compound	symmetry	theory	result
Mn₂Pt₉Cu	No. 123	DFT (r2SCAN)	shortest Pt–Cu distance 2.74 angstrom; shortest Pt–Pt distance 2.74 angstrom; shortest Mn–Pt distance 2.75 angstrom
Ba2Pd5Ga4	Fmmm	DFT (r2SCAN)	mean Bader charge on barium atoms 1.29 e; mean Bader charge on palladium atoms -0.69 e; mean Bader charge on gallium atoms 0.22 e
Tl₂Sn(BO₃)₂	No. 166	r2SCAN+rVV10 shifted to the HSE06 gap	photon energy at which the direct absorption coefficient reaches 1 μm⁻¹ 5.32 eV; calculated E_onset − Eg 0.66 eV; photon energy at which the direct absorption coefficient reaches 10 μm⁻¹ 5.36 eV; direct-transition absorption coefficient α(589 nm) 0.00 per μm; theoretical maximum power conversion efficiency of a 0.5 μm thick solar cell from direct absorption 0.0 %
Ca₁₂Zn₆Ga	No. 204	DFT (r2SCAN)	DOS at the Fermi level 0.47 per eV per atom